Simulation summary

- bare Ni(111), ordered monolayer of the phosphonic acid C12H11O3P (R-PO(OH)2 → RPO3H* + ½ H2, R = biphenyl-4-yl), 3.21 molecules per nm², 1 per cell: rev-vdW-DF2 (remark: this kind of calculation missed its lab check; such tilts were far too large) polar angle of the tail axis measured from the substrate normal 46 degrees
- pristine Nb(110), ordered monolayer of the amine C8H19N (R-NH2 → RNH2*, R = octyl), 4.34 molecules per nm², 1 per cell: rev-vdW-DF2 (remark: this kind of calculation missed its lab check; such tilts were far too large) polar angle of the tail axis measured from the substrate normal 33 degrees
- clean ZrN(100) surface, ordered monolayer of the phosphonic acid C8H19O3P (R-PO(OH)2 → RPO3H* + ½ H2, R = octyl), 4.77 molecules per nm², 1 per cell: rev-vdW-DF2 (remark: this kind of calculation missed its lab check; such tilts were far too large) polar angle of the tail axis measured from the substrate normal 26 degrees
- pristine Ir(111), ordered monolayer of the thiol C12H23F3S (R-SH → RS* + ½ H2, R = 12,12,12-trifluorododecyl), 3.14 molecules per nm², 1 per cell: rev-vdW-DF2 (remark: this kind of calculation missed its lab check; such tilts were far too large) polar angle of the tail axis measured from the substrate normal 56 degrees
- pristine Ta(110), ordered monolayer of the carboxylic acid C12H24O3 (R-COOH → RCOO* + ½ H2, R = 11-hydroxyundecyl), 4.35 molecules per nm², 1 per cell: rev-vdW-DF2 (remark: this kind of calculation missed its lab check; such tilts were far too large; a carboxylate has bent over, and binds through its carbon too) polar angle of the tail axis measured from the substrate normal 38 degrees
- bare Rh(111), ordered monolayer of the alkyne C12H5F17 (R-C≡CH → RCC* + ½ H2, R = 1H,1H,2H,2H-perfluorodecyl), 2.3 molecules per nm², 1 per cell: rev-vdW-DF2 (remark: this kind of calculation missed its lab check; such tilts were far too large) polar angle of the tail axis measured from the substrate normal 55 degrees
- bare wurtzite ZnO(10-10), ordered monolayer of the phosphonic acid C10H6F17O3P (R-PO(OH)2 → RPO3H* + H*, R = 1H,1H,2H,2H-perfluorodecyl, H* on a surface anion), 2.98 molecules per nm², 1 per cell: rev-vdW-DF2 (remark: this kind of calculation missed its lab check; such tilts were far too large) polar angle of the tail axis measured from the substrate normal 37 degrees
- bare monoclinic HfO2(001), ordered monolayer of the alcohol C10H5F17O (R-OH → RO* + H*, R = 1H,1H,2H,2H-perfluorodecyl, H* on a surface anion), 1.9 molecules per nm², 1 per cell: rev-vdW-DF2 (remark: this kind of calculation missed its lab check; such tilts were far too large; the reference surface relaxed to a lower form) polar angle of the tail axis measured from the substrate normal 66 degrees